Simulation summary

compound, space group, functional, arithmetic mean of the Voigt and Reuss shear moduli [GPa], VRH-averaged elastic modulus E [GPa], single-crystal elastic constant C11 [GPa], single-crystal elastic constant C12 [GPa], single-crystal elastic constant C13 [GPa], single-crystal elastic constant C33 [GPa]
tetragonal GaAgY2, P4/mmm, MACE-MPA-0 (machine-learned potential), 30.35, 79.08, 100.8, 49.42, 53.94, 86.25